{"compound": "cubic Au", "space_group": "Fm-3m", "system": "B_i, energetically preferred site, surrounded by 6 Au, B chemical potential set by rhombohedral α-B", "method": "RPBE on rescaled r2SCAN geometries", "remark": "the same calculation in r2SCAN missed its lab check on heats of solution", "E_sol (no ZPE) [eV]": 1.77}
{"compound": "CH3CHCHC* dissociating to CH2CHCHC* + H* on Al/Cu-terminated θ-CuAl2(101)", "method": "RPBE//rev-vdW-DF2", "remark": "not checked against measurements; the surface itself rearranges", "reaction energy with each species adsorbed separately [eV]": 0.55}